Calculated properties

[r²SCAN-D4/SMD//B3LYP-D4] the aqueous cleavage of the Si-O bond of Si(OH)3-OAs(OH)2 (a cluster model of arsenic-doped oxide) by OH⁻, 3 further explicit waters, etchant at 1 mol/L, associative path (remark: this method missed its lab check): Gibbs energy of the reactant complex relative to the separated reactants (25 °C) = -27.5 kJ/mol, Gibbs energy of the first transition state relative to the separated reactants (Si-O forms and H transfer, 25 °C) = 14.8 kJ/mol, Gibbs energy of the intermediate relative to the separated reactants (adduct, 25 °C) = 5.2 kJ/mol, Gibbs energy of the second transition state relative to the separated reactants (Si-O breaks, 25 °C) = 14.1 kJ/mol, Gibbs energy of the product complex relative to the separated reactants (25 °C) = -25.2 kJ/mol
[rev-vdW-DF2] conversion of H2* + F* to HF* + H* over IrSi(011) with Si termination (b the shortest axis, c the longest) (remark: this method missed its lab check): activation barrier from the separately adsorbed reactants = 1.42 eV
[r2SCAN] silicon carbide (P63mc, no. 186), H_i at the 30° Si-core Shockley partial in the basal plane, 4H polytype, Burgers vector 1/3⟨1-100⟩, line along ⟨11-20⟩, glide plane (0001), core structure: glide set, with its core atoms paired along the line, one defect per 12.3 Å of line (remark: not checked against measurements): transition level above the bulk valence band (+1/-1, at the core) = 1.99 eV, transition level above the bulk valence band (+1/-1, in the bulk) = 1.35 eV
[PBEsol + transition-state theory with r²SCAN vibrations] lanthanum disilicide (I41/amd, no. 141), V_La–V_Si complex (remark: the same calculation in r2SCAN missed its lab check on diffusion in compounds; a lower path may exist): log10 of the defect's own diffusion coefficient in cm²/s at 300 °C (along c) = -18.7
[RPBE on r²SCAN geometries] fluorinated monoclinic HfO2(-111) at a coverage of 18.3 F nm⁻², one impact of a neutral 25 eV Ar atom, incident along the normal, aimed at a point 0.1 Å from the highest Hf atom, on a line that passes 0.54 Å from F 1.8 Å above the top and 0.10 Å from Hf at the top, slab at 0 K, at the moment of the greatest force on the projectile (remark: not checked against measurements; one trajectory, not a mean): potential energy (relative to the slab at rest and the projectile far away) = 9.49 eV
[LDA] magnesium-doped tetragonal HfO2 (space group P42/nmc) with Mg on 6.25% of its cation sites and compensating vacancies on 3.12% of its O sites, clamped to the polar phase's (001) plane at +2% biaxial strain, in its own lowest orientation, one quasi-random Hf30Mg2O62 cell (remark: not checked against measurements; the tetragonal cell is distorted, and is tetragonal only on average): mean optical permittivity = 4.97
[transition-state theory on rev-vdW-DF2//r²SCAN+rVV10] Cu2O(100) slab with 5.6 bridge-bonded OH per nm² (native Cu oxide model), reaction Ru(EtCp)2 → C14H17Ru* + H* (by C-H scission, and then H2O leaves to the gas; Ru(EtCp)2 = bis(ethylcyclopentadienyl)ruthenium) at a full inhibitor layer of bis(dimethylamino)dimethylsilane (bound by SiMe2(NMe2)2 + H* → SiC4H12N* + C2H7N; 1.4 per nm²), less one molecule per cell,, 1.43 nm² cell, gas at 10 Pa (remark: not checked against measurements; with estimated vibrations): Arrhenius activation energy of the reaction from the adsorbed state (250 °C) = 1.43 eV, log10 of the rate constant of the reaction from the adsorbed state in s⁻¹ (250 °C) = -0.2, log10 of the reverse rate constant in s⁻¹ (250 °C) = 11.1, log10 of the reaction probability per collision (250 °C) = -9.4
[PBEsol on r²SCAN geometries] amorphous LaAlO3 with one added Na atom, charge +1, Fermi level at mid-gap, mean over cells' lowest sites (remark: not checked against measurements; a learned potential made the glass): solution energy (against bulk Na) = -0.98 eV, solution energy (against a free Na atom) = -2.14 eV
[r²SCAN + a wind-force scattering model] Mo3Al8 (C2/m, no. 12), exchange of a host Al atom with a neighboring Al vacancy, 2.69 Å jump with fractional vector 0.04, -0.5, -0.19, from the 4i Al site whose nearest neighbor is Al at 2.65 Å to the 4i Al site whose nearest neighbor is Al at 2.68 Å, cell with β = 101° (remark: this method missed its lab check; the scattering model may not suit this case; may be far off, as the crystal has few carriers; the calculated sign isn't robust; its sign is often wrong in transition metals): electron-wind coefficient K, the wind's effective charge times the resistivity (negative if pushed along the electron flow) (current along the jump) = -824 μΩ cm
[r2SCAN] MoSi2 (I4/mmm), Al on Mo's site (remark: not checked against measurements; may not be converged with the cell's size): solution energy (against bulk Al and bulk Mo) = 3.81 eV
[ωB97X-D3(BJ)] gaseous SnCpCl3, name: trichloro(cyclopentadienyl)tin: shortest Sn-C distance (center to ligand) = 2.136 Å, longest Sn-C distance (center to ligand) = 3.592 Å, shortest Sn-Cl distance (center to ligand) = 2.286 Å, longest Sn-Cl distance (center to ligand) = 2.300 Å, Cl-Sn-Cl angle = 107 degrees, smallest Cl-Sn-Cp angle = 88 degrees
[PBEsol] P42/nmc HfO2 containing 6.25 cation% La, 6.25 cation% Gd and compensating vacancies on 3.12% of O sites, stress-free, one quasi-random Hf28La2Gd2O62 cell (remark: the same calculation in r2SCAN+rVV10 missed its lab check; the tetragonal cell is distorted, and is tetragonal only on average): mean static permittivity (at fixed strain) = 35.3, lowest principal static permittivity (at fixed strain) = 24.8, middle principal static permittivity (at fixed strain) = 39.3, highest principal static permittivity (at fixed strain) = 41.9
[r²SCAN+rVV10 with PBEsol's Born charges and ε∞] a (111) superlattice of perovskite SrTiO3 and SrSnO3, 1 and 1 cation planes in turn, stress-free, space group P21/c, pseudocubic axes a ≤ b ≤ c, single domain at 0 K and fixed strain (remark: this method missed its lab check; omits the quantum motion that keeps real SrTiO3 non-polar): permittivity between fields of ±1 MV/cm (normal to the layers) = 27.0, polarization induced by 1 MV/cm (normal to the layers) = 2.30 μC/cm², energy density stored at 1 MV/cm (normal to the layers) = 1.15 J/cm³
[PBEsol] Y-substituted wurtzite AlN (16.7% cation-site substitution), (0001) film at 0% biaxial strain, one quasi-random Al40Y8N48 cell (remark: not checked against measurements): static permittivity perpendicular to c (at fixed strain) = 9.68, static permittivity along c (at fixed strain) = 12.12
[PBEsol] H-covered Si(110), band of the bend of SiH bonded to Ge and two Si (2 modes per cell) at the reacting site after the step H* + H* → H2(g) (at two bonded surface atoms (Ge-H and Ge-H)), 1.3 nm² cell (remark: the product may have lower forms): harmonic wavenumber (intensity-weighted mean) = 582 cm-1
[r2SCAN] YAG garnet, Zr_Al center, on the 16a site with 6 O neighbours at a mean 1.92 Å: distance from the Zr atom to its nearest neighbour, O (charge +1) = 2.07 Å, displacement of the Zr atom from the lattice site (charge +1) = 0.00 Å, distance from the Zr atom to its nearest neighbour, O (charge 0) = 2.09 Å, displacement of the Zr atom from the lattice site (charge 0) = 0.00 Å